Within DFT (r2SCAN), Li2CaSi (F-43m) is found to have an effective mass of electrons of 0.36 mₑ.

Within r2SCAN+D3(BJ), K5H4F (R-3m) is found to have an effective mass of electrons of 0.56 mₑ.